{"compound": "amorphous Ga-Zn oxide (Ga:Zn = 1:2)", "system": "Zn atom (bonded to 4 O; 3.24 Å from the defect) at an O vacancy holding one H (charge -1; as H on metal; the missing O was bonded to 4 Zn; nearest metals Zn at 1.7 Å, Zn at 2.0 Å, Zn at 2.3 Å, Zn at 2.7 Å and Zn at 3.3 Å)", "method": "LAK on r²SCAN geometries", "remark": "such values missed their lab check; a learned potential made the glass; it may ionize in a larger cell; metals trap two of the electrons, and in HSE06 such forms are almost never as stable as charge +1; includes a lasting rearrangement of the glass", "⁶⁷Zn NMR quadrupolar coupling parameter C_Q [MHz]": 29.0}
{"compound": "amorphous GaZnO_x (Ga/Zn = 1/5)", "system": "Zn atom (bonded to 4 O; 3.89 Å from the defect) at an O vacancy (charge +2; the missing O was bonded to 1 Ga and 3 Zn; nearest metals Zn at 1.8 Å, Zn at 2.1 Å, Zn at 2.3 Å, Ga at 2.5 Å and Zn at 3.2 Å)", "method": "HSE06 on r²SCAN geometries", "remark": "such values missed their lab check; a learned potential made the glass", "⁶⁷Zn NMR quadrupolar coupling parameter C_Q [MHz]": -26.5}
{"compound": "amorphous InZnO_x (In/Zn = 1/5)", "system": "Zn atom (bonded to 4 O; 3.01 Å from the defect) at interstitial H (charge +1; as a hydroxyl; nearest metals Zn at 2.3 Å, Zn at 2.4 Å, Zn at 2.6 Å, Zn at 2.7 Å and Zn at 2.8 Å)", "method": "r2SCAN", "remark": "such values missed their lab check; a learned potential made the glass; includes a lasting rearrangement of the glass", "⁶⁷Zn NMR quadrupolar coupling parameter C_Q [MHz]": 35.4, "EFG tensor asymmetry": 0.51}